crystal, symmetry, case, method, remark, result
interstitially incorporated Co in amorphous CaMgSi2O6, -, "charge +3, Fermi level at mid-gap, mean over cells' lowest sites", DD-PBE0 on r²SCAN geometries, not checked against measurements; a learned potential made the glass, solution energy relative to an isolated Co atom -2.09 eV
RhAl, Pm-3m, "interstitial O, most stable site, O next to 2 Al, O taken from O2 gas", r²SCAN, not checked against measurements, energy of solution ΔE_sol (ZPE not included) 0.31 eV; solution energy E_sol including zero-point energy 0.34 eV